When the prereaction complex for gas-phase formation of W(CH3O)3Br2 and HBr from W(CH3O)2Br3 and CH3OH by protonolysis (spin-1/2 state) is calculated with ωB97X-D3(BJ), the distance between the H and Br atoms that become bonded in the reaction is 2.49 Å and the H-Br MBO (bond formed on reaction) is 0.06.